Relaxed structures from a DFT study of these cases:
- a 2-atom Zn cluster on graphene
- a single Zn adatom on graphene
- a 3-atom Zn cluster on graphene
- a 4-atom Zn cluster on graphene
- a 5-atom Zn cluster on graphene
- a 6-atom Zn cluster on graphene

They can include metastable forms and reference structures, such as a clean host or a free molecule. Learned potentials proposed many of the starting structures, and made any amorphous part.

A slab (C50Zn4), relaxed in r2SCAN+rVV10:
54
Lattice="12.2745 0 0 6.1372 10.63 0 0 0 18.5" pbc="T T F"
C 2.454 0 2.013
C 4.909 -0.001 2.011
C 9.819 -0.001 2.003
C 12.273 0 2.009
C 1.227 0.71 2.011
C 3.683 0.709 2.011
C 6.138 0.708 2.004
C 8.592 0.708 1.999
C 11.047 0.71 2.003
C 1.226 2.126 2.008
C 3.681 2.125 2.004
C 6.136 2.125 1.995
C 8.593 2.124 1.989
C 11.046 2.126 1.996
C 2.455 2.835 2.005
C 4.91 2.834 1.994
C 7.366 2.833 1.989
C 9.82 2.835 1.986
C 12.274 2.835 2.003
C 2.454 4.252 1.998
C 4.908 4.252 1.988
C 7.365 4.251 1.987
C 9.82 4.252 1.988
C 12.274 4.251 2.003
C 3.682 4.962 1.988
C 6.137 4.961 1.987
C 8.593 4.962 1.988
C 11.048 4.961 1.998
C 13.502 4.961 2.003
C 3.682 6.378 1.986
C 6.137 6.378 1.989
C 8.592 6.379 1.994
C 11.046 6.378 2.005
C 13.502 6.377 2.003
C 4.91 7.089 1.989
C 7.366 7.089 1.995
C 9.821 7.088 2.004
C 12.276 7.086 2.009
C 14.73 7.086 1.996
C 7.364 8.505 2.005
C 9.819 8.504 2.011
C 12.274 8.503 2.011
C 14.729 8.502 2.003
C 17.183 8.505 1.999
C 6.138 9.214 2.006
C 8.593 9.214 2.011
C 11.048 9.213 2.013
C 13.503 9.212 2.009
C 15.957 9.213 2.003
C 13.501 10.628 2.005
Zn 6.088 3.482 5.184
Zn 7.409 5.727 5.184
Zn 8.908 3.335 5.304
Zn 4.593 5.873 5.304

A slab (C50Zn4), relaxed in r2SCAN+rVV10:
54
Lattice="12.2745 0 0 6.1372 10.63 0 0 0 18.5" pbc="T T F"
C 0 0 2.014
C 2.455 0 2.004
C 4.91 -0.001 1.989
C 7.365 -0.001 1.993
C 9.82 0 2.01
C 1.228 0.709 2.008
C 3.682 0.708 1.991
C 6.138 0.709 1.987
C 8.592 0.708 2.003
C 11.047 0.709 2.014
C 1.227 2.126 1.999
C 3.682 2.126 1.984
C 6.138 2.127 1.988
C 8.592 2.126 2.005
C 11.047 2.126 2.012
C 2.454 2.835 1.986
C 4.91 2.835 1.984
C 7.365 2.835 1.995
C 9.819 2.835 2.011
C 12.274 2.835 2.007
C 2.454 4.253 1.983
C 4.91 4.253 1.985
C 7.365 4.252 1.997
C 9.819 4.252 2.011
C 12.274 4.252 2.004
C 3.682 4.961 1.984
C 6.138 4.962 1.991
C 8.592 4.961 2.007
C 11.047 4.961 2.009
C 13.502 4.961 1.994
C 3.682 6.378 1.995
C 6.137 6.379 2.002
C 8.592 6.378 2.01
C 11.047 6.378 2.006
C 13.502 6.378 1.996
C 4.91 7.087 2.004
C 7.365 7.087 2.01
C 9.82 7.086 2.009
C 12.275 7.086 1.996
C 14.73 7.086 1.996
C 4.91 8.504 2.011
C 7.365 8.504 2.013
C 9.819 8.504 2.005
C 12.275 8.503 1.989
C 14.73 8.503 1.996
C 6.137 9.213 2.015
C 8.592 9.213 2.01
C 11.047 9.212 1.995
C 13.503 9.212 1.989
C 15.957 9.213 2.006
Zn 5.176 1.422 5.22
Zn 3.222 3.232 5.283
Zn 5.78 4.006 5.278
Zn 12.501 9.615 5.265

A slab (C50Zn4), relaxed in r2SCAN+rVV10:
54
Lattice="12.2745 0 0 6.1372 10.63 0 0 0 18.5" pbc="T T F"
C 0 0 2.006
C 2.455 0 2.005
C 4.909 0 1.99
C 7.365 0 1.985
C 9.82 0 1.989
C 1.227 0.709 2.009
C 3.682 0.709 2.001
C 6.137 0.709 1.991
C 8.593 0.709 1.989
C 11.047 0.709 2
C 1.228 2.126 2.011
C 3.682 2.126 2.009
C 6.137 2.127 2.003
C 8.592 2.126 2
C 11.047 2.126 2.006
C 2.455 2.835 2.012
C 4.91 2.835 2.01
C 7.365 2.835 2.006
C 9.82 2.835 2.005
C 12.274 2.835 2.009
C 2.455 4.252 2.01
C 4.91 4.252 2.014
C 7.365 4.252 2.011
C 9.82 4.252 2.005
C 12.274 4.252 2.004
C 3.683 4.96 2.011
C 6.138 4.961 2.014
C 8.592 4.961 2.007
C 11.047 4.961 1.998
C 13.502 4.96 2.001
C 3.683 6.378 2.005
C 6.138 6.378 2.013
C 8.592 6.378 2
C 11.046 6.377 1.986
C 13.502 6.377 1.989
C 4.91 7.087 2.009
C 7.365 7.087 2.007
C 9.818 7.086 1.986
C 12.274 7.085 1.982
C 14.73 7.086 1.991
C 4.91 8.504 2.002
C 7.364 8.504 2.006
C 9.818 8.504 1.988
C 12.274 8.504 1.979
C 14.73 8.504 1.985
C 6.137 9.213 2.006
C 8.591 9.213 2
C 11.046 9.213 1.983
C 13.503 9.213 1.981
C 15.958 9.213 1.99
Zn 13.576 7.733 5.19
Zn 12.093 9.903 5.194
Zn 10.753 7.398 5.315
Zn 14.919 10.237 5.334

A slab (C50Zn4), relaxed in r2SCAN+rVV10:
54
Lattice="12.2745 0 0 6.1372 10.63 0 0 0 18.5" pbc="T T F"
C 0 0 2.013
C 2.455 0 2.013
C 4.91 0 2.009
C 7.365 0 2.004
C 9.82 0 2.009
C 1.227 0.709 2.012
C 3.682 0.709 2.012
C 6.137 0.709 2.01
C 8.592 0.708 2.01
C 11.047 0.709 2.013
C 1.228 2.126 2.004
C 3.682 2.126 2.008
C 6.137 2.126 2.014
C 8.592 2.126 2.014
C 11.047 2.127 2.009
C 2.455 2.835 1.998
C 4.91 2.835 2.01
C 7.365 2.835 2.015
C 9.819 2.834 2.01
C 12.274 2.835 1.999
C 2.455 4.252 1.981
C 4.91 4.252 2.004
C 7.365 4.252 2.014
C 9.82 4.252 2.005
C 12.275 4.252 1.981
C 3.682 4.96 1.988
C 6.137 4.961 2.01
C 8.592 4.96 2.01
C 11.047 4.961 1.988
C 13.502 4.961 1.965
C 3.683 6.378 1.981
C 6.137 6.378 2.009
C 8.592 6.378 2.009
C 11.047 6.378 1.981
C 13.502 6.378 1.955
C 4.91 7.087 1.999
C 7.365 7.087 2.013
C 9.819 7.087 1.999
C 12.274 7.087 1.965
C 14.73 7.086 1.965
C 4.91 8.504 2.004
C 7.365 8.504 2.013
C 9.82 8.504 2.004
C 12.275 8.504 1.981
C 14.729 8.504 1.981
C 6.137 9.213 2.012
C 8.592 9.213 2.012
C 11.047 9.212 1.999
C 13.502 9.213 1.988
C 15.957 9.212 1.999
Zn 12.223 5.62 5.375
Zn 14.805 5.644 5.376
Zn 13.494 7.869 5.375
Zn 13.507 6.377 7.501

A slab (C50Zn4), relaxed in r2SCAN+rVV10:
54
Lattice="12.2745 0 0 6.1372 10.63 0 0 0 18.5" pbc="T T F"
C 0 0 1.999
C 2.455 0 1.987
C 4.91 0 1.998
C 7.365 0 2.012
C 9.82 0 2.012
C 1.227 0.709 1.981
C 3.683 0.709 1.981
C 6.137 0.709 2.004
C 8.592 0.709 2.013
C 11.047 0.709 2.004
C 1.228 2.126 1.965
C 3.682 2.126 1.965
C 6.137 2.126 1.999
C 8.592 2.126 2.012
C 11.047 2.126 1.999
C 2.455 2.835 1.955
C 4.91 2.834 1.981
C 7.365 2.835 2.009
C 9.82 2.835 2.009
C 12.275 2.834 1.981
C 2.455 4.252 1.965
C 4.91 4.252 1.988
C 7.365 4.252 2.01
C 9.82 4.252 2.01
C 12.274 4.252 1.988
C 3.682 4.961 1.981
C 6.137 4.961 2.004
C 8.592 4.961 2.014
C 11.047 4.961 2.004
C 13.502 4.961 1.981
C 3.682 6.378 1.999
C 6.137 6.378 2.01
C 8.592 6.378 2.015
C 11.047 6.378 2.01
C 13.502 6.378 1.999
C 4.91 7.087 2.009
C 7.365 7.087 2.014
C 9.82 7.087 2.014
C 12.274 7.087 2.009
C 14.729 7.087 2.004
C 4.91 8.504 2.012
C 7.365 8.504 2.01
C 9.819 8.504 2.01
C 12.274 8.504 2.012
C 14.729 8.504 2.012
C 6.137 9.213 2.009
C 8.592 9.213 2.004
C 11.047 9.213 2.009
C 13.502 9.213 2.013
C 15.957 9.213 2.013
Zn 2.773 1.368 5.376
Zn 13.315 3.284 5.376
Zn 3.566 3.826 5.376
Zn 2.46 2.826 7.504

A slab (C50Zn4), relaxed in PBEsol:
54
Lattice="12.294 0 0 6.147 10.6469 0 0 0 18.5294" pbc="T T F"
C 0 0 2.017
C 2.459 0 2.007
C 4.918 -0.001 1.992
C 7.377 -0.001 1.996
C 9.835 0 2.013
C 1.23 0.71 2.011
C 3.688 0.71 1.994
C 6.147 0.71 1.99
C 8.606 0.71 2.007
C 11.065 0.71 2.017
C 1.229 2.13 2.002
C 3.687 2.129 1.987
C 6.148 2.13 1.991
C 8.606 2.129 2.008
C 11.064 2.129 2.016
C 2.458 2.839 1.989
C 4.917 2.84 1.987
C 7.377 2.84 1.999
C 9.835 2.839 2.014
C 12.294 2.839 2.01
C 2.458 4.259 1.986
C 4.917 4.26 1.988
C 7.377 4.259 2
C 9.835 4.259 2.014
C 12.294 4.259 2.007
C 3.688 4.969 1.987
C 6.148 4.97 1.994
C 8.606 4.969 2.01
C 11.064 4.968 2.012
C 13.523 4.968 1.997
C 3.688 6.388 1.998
C 6.147 6.389 2.005
C 8.606 6.388 2.013
C 11.065 6.388 2.009
C 13.524 6.388 1.999
C 4.918 7.098 2.007
C 7.377 7.098 2.013
C 9.835 7.098 2.012
C 12.294 7.098 2
C 14.753 7.098 1.999
C 4.918 8.518 2.014
C 7.376 8.518 2.016
C 9.835 8.517 2.008
C 12.294 8.517 1.993
C 14.753 8.517 1.999
C 6.147 9.228 2.018
C 8.606 9.227 2.013
C 11.065 9.227 1.998
C 13.524 9.226 1.992
C 15.982 9.227 2.01
Zn 5.184 1.425 5.229
Zn 3.227 3.237 5.291
Zn 5.79 4.013 5.286
Zn 12.521 9.63 5.274

A slab (C50Zn4), relaxed in rev-vdW-DF2:
54
Lattice="12.3195 0 0 6.1598 10.669 0 0 0 18.5679" pbc="T T F"
C 0 0 2.023
C 2.464 0 2.012
C 4.928 0 1.994
C 7.392 0 2.001
C 9.856 0 2.02
C 1.232 0.711 2.016
C 3.696 0.711 1.997
C 6.16 0.711 1.992
C 8.624 0.711 2.011
C 11.088 0.711 2.023
C 1.232 2.134 2.008
C 3.695 2.134 1.988
C 6.16 2.134 1.987
C 8.624 2.134 2.009
C 11.087 2.134 2.02
C 2.463 2.845 1.992
C 4.928 2.845 1.982
C 7.392 2.845 1.996
C 9.856 2.845 2.017
C 12.319 2.845 2.015
C 2.463 4.268 1.99
C 4.928 4.268 1.985
C 7.392 4.268 1.997
C 9.856 4.268 2.017
C 12.319 4.268 2.013
C 3.696 4.979 1.989
C 6.16 4.979 1.992
C 8.624 4.979 2.011
C 11.088 4.979 2.018
C 13.551 4.979 2.003
C 3.696 6.401 2.004
C 6.16 6.402 2.006
C 8.624 6.402 2.017
C 11.088 6.402 2.016
C 13.551 6.402 2.007
C 4.928 7.112 2.012
C 7.392 7.113 2.017
C 9.856 7.113 2.018
C 12.319 7.113 2.009
C 14.783 7.113 2.009
C 4.928 8.535 2.021
C 7.392 8.535 2.023
C 9.856 8.535 2.013
C 12.32 8.535 2.002
C 14.784 8.535 2.011
C 6.16 9.246 2.025
C 8.624 9.247 2.018
C 11.088 9.246 2.002
C 13.552 9.246 2.003
C 16.015 9.246 2.019
Zn 5.167 1.794 5.416
Zn 3.092 3.824 5.433
Zn 12.183 9.609 5.417
Zn 6.066 4.55 5.483

A slab (C50Zn4), relaxed in PBEsol:
54
Lattice="12.294 0 0 6.147 10.6469 0 0 0 18.5294" pbc="T T F"
C 0 0 2.016
C 2.459 0 2.016
C 4.918 0 2.012
C 7.376 0.001 2.007
C 9.836 0 2.012
C 1.229 0.71 2.015
C 3.688 0.71 2.015
C 6.146 0.71 2.013
C 8.606 0.709 2.013
C 11.065 0.71 2.016
C 1.23 2.13 2.007
C 3.688 2.129 2.012
C 6.147 2.13 2.017
C 8.606 2.129 2.018
C 11.065 2.13 2.012
C 2.459 2.839 2.002
C 4.917 2.839 2.013
C 7.376 2.839 2.018
C 9.835 2.839 2.014
C 12.294 2.839 2.002
C 2.458 4.259 1.984
C 4.918 4.259 2.007
C 7.377 4.259 2.018
C 9.835 4.259 2.008
C 12.295 4.259 1.984
C 3.688 4.968 1.991
C 6.147 4.969 2.013
C 8.606 4.968 2.014
C 11.065 4.969 1.991
C 13.524 4.969 1.968
C 3.689 6.388 1.984
C 6.147 6.389 2.012
C 8.606 6.388 2.012
C 11.065 6.389 1.985
C 13.524 6.389 1.958
C 4.918 7.098 2.002
C 7.377 7.098 2.016
C 9.835 7.098 2.002
C 12.294 7.098 1.968
C 14.753 7.098 1.968
C 4.918 8.518 2.007
C 7.377 8.518 2.016
C 9.835 8.518 2.007
C 12.294 8.518 1.984
C 14.753 8.517 1.984
C 6.147 9.227 2.015
C 8.606 9.227 2.015
C 11.065 9.227 2.002
C 13.524 9.228 1.991
C 15.982 9.227 2.002
Zn 12.242 5.629 5.384
Zn 14.829 5.653 5.384
Zn 13.515 7.881 5.384
Zn 13.529 6.388 7.513

A slab (C50Zn4), relaxed in rev-vdW-DF2:
54
Lattice="12.3195 0 0 6.1598 10.669 0 0 0 18.5679" pbc="T T F"
C 0 0 2.021
C 2.464 0 2.021
C 4.928 0 2.015
C 7.392 0 2.009
C 9.855 0 2.015
C 1.232 0.711 2.02
C 3.696 0.711 2.019
C 6.16 0.711 2.016
C 8.624 0.711 2.015
C 11.088 0.711 2.019
C 1.232 2.134 2.011
C 3.696 2.134 2.015
C 6.16 2.134 2.02
C 8.624 2.134 2.02
C 11.088 2.134 2.015
C 2.464 2.845 2.006
C 4.928 2.845 2.015
C 7.392 2.845 2.02
C 9.856 2.845 2.015
C 12.32 2.845 2.006
C 2.464 4.268 1.99
C 4.928 4.268 2.009
C 7.392 4.268 2.019
C 9.855 4.268 2.009
C 12.319 4.268 1.99
C 3.696 4.979 1.994
C 6.16 4.979 2.015
C 8.624 4.979 2.015
C 11.088 4.979 1.994
C 13.552 4.979 1.979
C 3.696 6.402 1.99
C 6.16 6.402 2.014
C 8.624 6.402 2.015
C 11.088 6.402 1.99
C 13.551 6.401 1.972
C 4.928 7.113 2.005
C 7.392 7.113 2.019
C 9.856 7.113 2.006
C 12.32 7.113 1.979
C 14.783 7.113 1.979
C 4.928 8.535 2.011
C 7.392 8.535 2.02
C 9.856 8.535 2.011
C 12.319 8.535 1.99
C 14.784 8.535 1.99
C 6.16 9.246 2.02
C 8.624 9.246 2.02
C 11.088 9.247 2.006
C 13.551 9.246 1.994
C 16.016 9.247 2.006
Zn 12.193 5.6 5.465
Zn 14.93 5.624 5.465
Zn 13.54 7.982 5.465
Zn 13.554 6.402 7.705

A slab (C50Zn5), relaxed in r2SCAN+rVV10:
55
Lattice="12.2745 0 0 6.1372 10.63 0 0 0 18.5" pbc="T T F"
C -0.001 0 2.015
C 2.454 -0.001 2.011
C 4.91 -0.001 2.01
C 7.364 -0.001 2.012
C 9.819 0 2.015
C 1.228 0.709 2.009
C 3.683 0.708 2.005
C 6.138 0.708 2.006
C 8.592 0.71 2.016
C 11.047 0.709 2.018
C 1.227 2.125 1.998
C 3.682 2.124 1.987
C 6.137 2.125 1.995
C 8.592 2.126 2.016
C 11.047 2.126 2.019
C 2.455 2.834 1.981
C 4.91 2.834 1.982
C 7.365 2.835 2.004
C 9.82 2.835 2.02
C 12.275 2.835 2.006
C 2.454 4.251 1.97
C 4.91 4.251 1.973
C 7.365 4.251 2
C 9.819 4.252 2.019
C 12.274 4.252 1.999
C 3.683 4.962 1.964
C 6.139 4.961 1.982
C 8.593 4.961 2.012
C 11.047 4.961 2.012
C 13.502 4.961 1.978
C 3.682 6.379 1.963
C 6.136 6.379 1.982
C 8.591 6.378 2.011
C 11.047 6.377 2.01
C 13.502 6.378 1.976
C 4.911 7.089 1.976
C 7.365 7.088 2
C 9.82 7.086 2.016
C 12.275 7.087 1.995
C 14.73 7.088 1.971
C 4.909 8.505 1.996
C 7.364 8.504 2.009
C 9.819 8.503 2.016
C 12.274 8.503 2.005
C 14.729 8.504 1.992
C 6.138 9.213 2.009
C 8.593 9.213 2.016
C 11.047 9.213 2.014
C 13.502 9.213 2.005
C 15.957 9.214 2.002
Zn 3.927 5.385 5.216
Zn 5.712 3.329 5.276
Zn 14.243 3.487 5.285
Zn 6.562 5.939 5.288
Zn 13.625 6.165 5.303

A slab (C50Zn5), relaxed in r2SCAN+rVV10:
55
Lattice="12.2745 0 0 6.1372 10.63 0 0 0 18.5" pbc="T T F"
C 2.455 0.001 1.989
C 4.909 -0.001 2.005
C 7.364 -0.001 2.015
C 9.819 0 2.011
C 12.273 0.001 1.993
C 1.228 0.71 1.99
C 3.683 0.71 1.999
C 6.138 0.709 2.011
C 8.592 0.709 2.014
C 11.047 0.71 2.004
C 1.227 2.126 1.998
C 3.682 2.126 2
C 6.136 2.125 2.006
C 8.591 2.125 2.009
C 11.046 2.126 2.008
C 2.456 2.835 2
C 4.911 2.835 1.999
C 7.365 2.834 2.001
C 9.82 2.835 2.009
C 12.275 2.835 2.006
C 2.454 4.252 1.998
C 4.909 4.251 1.989
C 7.364 4.25 1.99
C 9.819 4.251 2.003
C 12.274 4.252 2.009
C 3.682 4.961 1.989
C 6.138 4.96 1.988
C 8.593 4.96 1.993
C 11.048 4.961 2.007
C 13.503 4.961 2.006
C 6.136 6.377 1.989
C 8.592 6.377 1.99
C 11.046 6.378 2.003
C 13.501 6.378 2.008
C 15.955 6.378 1.992
C 4.91 7.087 1.991
C 7.366 7.087 1.989
C 9.821 7.087 1.993
C 12.275 7.087 2.009
C 14.73 7.087 2.004
C 7.364 8.505 1.989
C 9.82 8.504 1.99
C 12.274 8.504 2.009
C 14.728 8.504 2.011
C 17.183 8.504 1.996
C 6.137 9.214 1.991
C 8.594 9.214 1.988
C 11.048 9.213 2.001
C 13.502 9.213 2.014
C 15.957 9.213 2.007
Zn 6.166 7.784 5.201
Zn 7.343 5.307 5.266
Zn 4.634 5.574 5.276
Zn 8.9 7.991 5.266
Zn 7.323 10.209 5.275

A slab (C50Zn5), relaxed in r2SCAN+rVV10:
55
Lattice="12.2745 0 0 6.1372 10.63 0 0 0 18.5" pbc="T T F"
C 4.909 0 2.022
C 7.364 -0.001 2.008
C 9.819 0.001 1.976
C 12.273 0.001 1.978
C 1.229 0.71 1.994
C 3.683 0.709 2.016
C 6.138 0.709 2.015
C 8.593 0.71 1.993
C 11.047 0.711 1.977
C 1.227 2.126 2.002
C 3.682 2.125 2.006
C 6.136 2.125 2.006
C 8.591 2.126 2.001
C 11.047 2.127 1.998
C 2.457 2.834 2.002
C 4.911 2.835 1.998
C 7.365 2.834 2.002
C 9.82 2.835 2.006
C 12.276 2.836 2.006
C 2.454 4.251 1.995
C 4.909 4.251 1.979
C 7.364 4.25 1.995
C 9.819 4.252 2.015
C 12.274 4.252 2.016
C 3.683 4.96 1.977
C 6.139 4.96 1.98
C 8.593 4.96 2.009
C 11.048 4.962 2.021
C 13.503 4.961 2.009
C 6.137 6.377 1.976
C 8.592 6.377 2.01
C 11.046 6.378 2.026
C 13.501 6.377 2.011
C 15.955 6.377 1.974
C 4.91 7.086 1.97
C 7.367 7.087 1.992
C 9.82 7.087 2.023
C 12.276 7.088 2.023
C 14.73 7.087 1.992
C 4.909 8.503 1.97
C 7.363 8.504 1.992
C 9.819 8.504 2.023
C 12.274 8.504 2.023
C 14.729 8.503 1.991
C 6.138 9.214 1.974
C 8.592 9.213 2.011
C 11.048 9.213 2.026
C 13.503 9.213 2.01
C 15.957 9.214 1.973
C 8.591 10.629 2.009
Zn 5.147 7.82 5.242
Zn 4.015 5.417 5.303
Zn 6.71 5.664 5.286
Zn 15.94 10.03 5.304
Zn 6.368 10.179 5.303

A slab (C50Zn5), relaxed in r2SCAN+rVV10:
55
Lattice="12.2745 0 0 6.1372 10.63 0 0 0 18.5" pbc="T T F"
C -0.001 0 2.009
C 2.454 0 1.98
C 4.909 -0.001 1.96
C 7.363 0 1.986
C 9.819 0 2.01
C 1.228 0.71 1.998
C 3.683 0.709 1.966
C 6.137 0.709 1.972
C 8.592 0.709 2.004
C 11.048 0.71 2.014
C 1.227 2.126 2.003
C 3.682 2.125 1.979
C 6.137 2.125 1.986
C 8.591 2.125 2.009
C 11.046 2.126 2.016
C 2.456 2.835 1.996
C 4.911 2.835 1.988
C 7.366 2.835 2.004
C 9.82 2.835 2.017
C 12.275 2.835 2.013
C 2.455 4.251 2.003
C 4.909 4.251 2.002
C 7.364 4.252 2.012
C 9.819 4.252 2.017
C 12.274 4.252 2.013
C 3.683 4.961 2.004
C 6.138 4.961 2.011
C 8.593 4.961 2.016
C 11.048 4.961 2.014
C 13.503 4.961 2.006
C 3.682 6.378 2.004
C 6.137 6.378 2.014
C 8.591 6.378 2.012
C 11.046 6.377 2.006
C 13.501 6.377 1.999
C 4.911 7.088 2.011
C 7.365 7.088 2.012
C 9.82 7.087 2.003
C 12.275 7.087 1.996
C 14.731 7.087 1.997
C 4.909 8.504 2.011
C 7.364 8.504 2.005
C 9.818 8.503 1.985
C 12.273 8.504 1.982
C 14.729 8.504 1.995
C 6.138 9.214 2.01
C 8.592 9.214 1.989
C 11.046 9.213 1.971
C 13.502 9.214 1.985
C 15.958 9.213 2.006
Zn 13.739 7.799 5.168
Zn 5.003 1.481 5.37
Zn 9.428 10.205 5.398
Zn 11.942 9.658 5.497
Zn 4.647 0.113 7.53

A slab (C50Zn5), relaxed in r2SCAN+rVV10:
55
Lattice="12.2745 0 0 6.1372 10.63 0 0 0 18.5" pbc="T T F"
C 0 0 2.005
C 2.454 0 1.992
C 4.909 0 1.992
C 7.365 0 1.997
C 9.82 0 1.997
C 1.227 0.709 2.002
C 3.681 0.71 1.988
C 6.137 0.709 1.995
C 8.594 0.709 1.994
C 11.047 0.709 2.005
C 1.227 2.126 2.007
C 3.682 2.126 1.994
C 6.138 2.128 1.992
C 8.593 2.127 1.999
C 11.047 2.126 2.01
C 2.455 2.835 2.004
C 4.91 2.835 1.996
C 7.365 2.835 1.999
C 9.82 2.835 2.007
C 12.275 2.835 2.011
C 2.455 4.252 2.005
C 4.91 4.252 2.005
C 7.365 4.252 2.007
C 9.82 4.252 2.008
C 12.274 4.252 2.009
C 3.682 4.961 2.006
C 6.137 4.961 2.01
C 8.592 4.961 2.008
C 11.047 4.961 2.005
C 13.502 4.96 2.004
C 3.683 6.378 2.003
C 6.137 6.378 2.011
C 8.592 6.378 2.004
C 11.047 6.378 1.994
C 13.502 6.377 1.994
C 4.91 7.087 2.007
C 7.365 7.087 2.007
C 9.819 7.087 1.994
C 12.275 7.085 1.989
C 14.73 7.086 1.993
C 4.91 8.504 2.003
C 7.364 8.504 2.002
C 9.818 8.503 1.987
C 12.274 8.503 1.993
C 14.731 8.503 1.99
C 6.137 9.213 2.004
C 8.591 9.212 1.992
C 11.046 9.212 1.992
C 13.502 9.212 1.995
C 15.957 9.213 1.996
Zn 7.781 0.624 5.249
Zn 5.322 1.45 5.231
Zn 11.562 7.864 5.218
Zn 14.023 8.663 5.234
Zn 9.998 9.943 5.223

A slab (C50Zn5), relaxed in r2SCAN+rVV10:
55
Lattice="12.2745 0 0 6.1372 10.63 0 0 0 18.5" pbc="T T F"
C 0 0.001 1.991
C 2.456 0 1.993
C 4.91 0 2.009
C 7.365 0 2.009
C 9.819 0 1.993
C 1.228 0.709 1.993
C 3.683 0.709 2.002
C 6.137 0.709 2.01
C 8.592 0.709 2.002
C 11.046 0.709 1.993
C 1.227 2.126 2.001
C 3.682 2.126 2.003
C 6.137 2.126 2.005
C 8.593 2.126 2.003
C 11.047 2.126 2.001
C 2.454 2.834 2.003
C 4.909 2.834 2.001
C 7.365 2.834 2.001
C 9.82 2.835 2.003
C 12.274 2.835 2.005
C 2.454 4.252 2.002
C 4.91 4.251 1.993
C 7.365 4.251 1.993
C 9.82 4.252 2.002
C 12.274 4.252 2.01
C 3.682 4.96 1.993
C 6.137 4.96 1.991
C 8.593 4.96 1.993
C 11.047 4.961 2.009
C 13.502 4.96 2.009
C 3.681 6.378 1.993
C 6.137 6.378 1.989
C 8.593 6.378 1.993
C 11.047 6.378 2.01
C 13.502 6.378 2.01
C 4.909 7.086 1.989
C 7.365 7.087 1.989
C 9.82 7.087 2.003
C 12.274 7.087 2.013
C 14.729 7.086 2.003
C 4.909 8.504 1.989
C 7.366 8.504 1.989
C 9.82 8.504 2.003
C 12.275 8.504 2.013
C 14.729 8.504 2.003
C 6.137 9.213 1.989
C 8.593 9.213 1.993
C 11.047 9.213 2.01
C 13.502 9.213 2.01
C 15.956 9.213 1.993
Zn 6.134 7.797 5.227
Zn 4.769 5.497 5.278
Zn 7.494 5.493 5.276
Zn 7.504 10.095 5.278
Zn 17.053 10.104 5.276

A slab (C50Zn5), relaxed in r2SCAN+rVV10:
55
Lattice="12.2745 0 0 6.1372 10.63 0 0 0 18.5" pbc="T T F"
C 0 0 2.011
C 2.455 0 2.01
C 4.91 0 1.982
C 7.365 0 1.96
C 9.82 0.001 1.986
C 1.228 0.709 2.015
C 3.683 0.709 1.999
C 6.138 0.709 1.966
C 8.592 0.709 1.97
C 11.047 0.709 2.004
C 1.228 2.126 2.016
C 3.683 2.126 2.003
C 6.137 2.126 1.978
C 8.592 2.126 1.984
C 11.047 2.126 2.009
C 2.455 2.834 2.013
C 4.91 2.834 1.995
C 7.364 2.835 1.985
C 9.82 2.835 2.002
C 12.275 2.835 2.017
C 2.455 4.252 2.011
C 4.91 4.252 2.002
C 7.365 4.252 2.001
C 9.82 4.252 2.011
C 12.274 4.252 2.017
C 3.682 4.96 2.004
C 6.137 4.96 2.003
C 8.592 4.96 2.01
C 11.047 4.961 2.016
C 13.502 4.96 2.013
C 3.682 6.377 1.997
C 6.137 6.378 2.005
C 8.592 6.378 2.014
C 11.047 6.378 2.013
C 13.501 6.378 2.004
C 4.91 7.086 1.998
C 7.364 7.086 2.011
C 9.819 7.087 2.013
C 12.274 7.087 2.003
C 14.729 7.086 1.994
C 4.91 8.505 1.998
C 7.365 8.504 2.013
C 9.82 8.504 2.007
C 12.275 8.504 1.986
C 14.729 8.504 1.982
C 6.138 9.213 2.008
C 8.592 9.213 2.012
C 11.047 9.213 1.99
C 13.501 9.213 1.972
C 15.956 9.213 1.987
Zn 16.069 7.691 5.176
Zn 7.684 1.518 5.377
Zn 11.912 10.443 5.389
Zn 14.354 9.63 5.508
Zn 7.158 0.199 7.529

A slab (C50Zn5), relaxed in r2SCAN+rVV10:
55
Lattice="12.2745 0 0 6.1372 10.63 0 0 0 18.5" pbc="T T F"
C 0 0 2.011
C 2.455 0 2
C 4.91 -0.001 1.973
C 7.365 0 1.958
C 9.82 0 1.99
C 1.227 0.709 2.008
C 3.682 0.708 1.983
C 6.138 0.708 1.964
C 8.592 0.708 1.975
C 11.047 0.708 2.006
C 1.227 2.126 2.007
C 3.682 2.126 1.982
C 6.138 2.126 1.98
C 8.592 2.126 1.993
C 11.047 2.126 2.011
C 2.454 2.835 1.997
C 4.91 2.835 1.984
C 7.365 2.834 1.994
C 9.819 2.834 2.009
C 12.274 2.835 2.014
C 2.455 4.252 2.006
C 4.91 4.252 2.002
C 7.365 4.252 2.009
C 9.82 4.252 2.016
C 12.274 4.252 2.015
C 3.682 4.961 2.008
C 6.137 4.961 2.011
C 8.592 4.961 2.016
C 11.047 4.961 2.017
C 13.502 4.961 2.012
C 3.682 6.378 2.01
C 6.137 6.378 2.017
C 8.592 6.378 2.017
C 11.047 6.378 2.01
C 13.502 6.378 2.005
C 4.91 7.087 2.013
C 7.364 7.087 2.018
C 9.82 7.087 2.011
C 12.274 7.087 1.998
C 14.729 7.087 2.001
C 4.91 8.504 2.009
C 7.365 8.504 2.016
C 9.82 8.504 2.001
C 12.275 8.504 1.978
C 14.729 8.504 1.983
C 6.137 9.213 2.013
C 8.592 9.213 2.007
C 11.047 9.212 1.981
C 13.502 9.213 1.965
C 15.957 9.212 1.993
Zn 4.036 2.274 5.224
Zn 8.553 0.157 5.407
Zn 13.071 8.799 5.379
Zn 6.01 0.579 5.502
Zn 13.358 10.186 7.537
